Computed values

| Formula | Space group | Functional | Result |
|---|---|---|---|
| YbCu2Mo3O12 | P21/m | r²SCAN+U | magnitude of ms(Yb) with SOC 0.65 μB; magnitude of ms(Cu) with SOC 0.47 μB; total spin moment M_spin with spin–orbit coupling (SOC) 1.89 μB per formula unit |
| Cr5 V4 W1 | P4/mmm, No. 123 | r2SCAN meta-GGA | magnitude of ms(V) with SOC 0.96 μB |
| Ag1 Te4 V2 | I4_1/amd, No. 141 | r²SCAN+rVV10 | magnitude of ms(V) with SOC 1.98 μB; total spin moment M_spin with spin–orbit coupling (SOC) 3.67 μB per formula unit |
| Cs1 O6 Os1 U1 | Imma, No. 74 | r2SCAN meta-GGA | magnitude of ms(Os) with SOC 0.94 μB; total spin moment M_spin with spin–orbit coupling (SOC) 0.07 μB per formula unit |
| Fr2PuF6 | P-3m1 | r2SCAN meta-GGA | magnitude of ms(Pu) with SOC 3.34 μB; total spin moment M_spin with spin–orbit coupling (SOC) 3.83 μB per formula unit |
| N4 Pu2 Th1 | Cmcm, No. 63 | r2SCAN meta-GGA | magnitude of ms(Pu) with SOC 3.40 μB; magnitude of ms(N) with SOC 0.14 μB; total spin moment M_spin with spin–orbit coupling (SOC) 7.72 μB per formula unit |
| Li2PuBr6 | P-31c | r²SCAN+rVV10 | magnitude of ms(Pu) with SOC 3.82 μB; total spin moment M_spin with spin–orbit coupling (SOC) 3.88 μB per formula unit |
| Eu1 La2 Pb3 Pt3 | Amm2, No. 38 | r2SCAN meta-GGA | magnitude of ms(Eu) with SOC 6.75 μB |
| Ca3 N6 Pu2 Zn1 | C2/m, No. 12 | r2SCAN meta-GGA | magnitude of ms(Pu) with SOC 2.48 μB |
| Br6 Cs1 Np1 | R-3m, No. 166 | r²SCAN+rVV10 | magnitude of ms(Np) with SOC 2.18 μB |
| TlMnFeCl5 | P-1 | r²SCAN+U+rVV10 | magnitude of ms(Mn) with SOC 4.46 μB; magnitude of ms(Fe) with SOC 3.49 μB |
| Fe5 Pt1 | P4/mmm, No. 123 | r2SCAN meta-GGA | magnitude of ms(Pt) with SOC 0.56 μB; total spin moment M_spin with spin–orbit coupling (SOC) 14.72 μB per formula unit |
| Au1 F6 Pd1 | P-1, No. 2 | r2SCAN meta-GGA | magnitude of ms(Au) with SOC 0.48 μB |
| AuGaCr4S8 | F-43m | r2SCAN meta-GGA | magnitude of ms(Cr) with SOC 2.73 μB |
| PuBrF2 | Cmcm | r2SCAN meta-GGA | magnitude of ms(Pu) with SOC 4.35 μB; total spin moment M_spin with spin–orbit coupling (SOC) 4.85 μB per formula unit |
| K4 O4 Pt1 | C2/m, No. 12 | r2SCAN meta-GGA | magnitude of ms(Pt) with SOC 0.60 μB |